Simulation summary

Within transition-state theory on rev-vdW-DF2//r2SCAN+rVV10, the reaction O-H* + MoO2Cl2 → O-MoO2Cl* + HCl at a full inhibitor layer of (diethylamino)trimethylsilane (bound by SiMe3(NEt2) + H* → SiC3H9* + C4H11N; 2.8 per nm²) on amorphous SiO2 with 4.1 OH per nm² (1.45 nm² cell, gas at 10 Pa) (remark: not checked against measurements; one patch of a glass that a learned potential made; the slab has a lower form; with estimated vibrations) is found to have an Arrhenius activation energy of the reaction from the adsorbed state at 400 °C of 1.24 eV, a log10 of the rate constant from the adsorbed state in s⁻¹ at 400 °C of 2.2, a log10(k_rev/s⁻¹) at 400 °C of 7.8 and a base-10 logarithm of the reactive sticking coefficient, 400 °C of -12.5.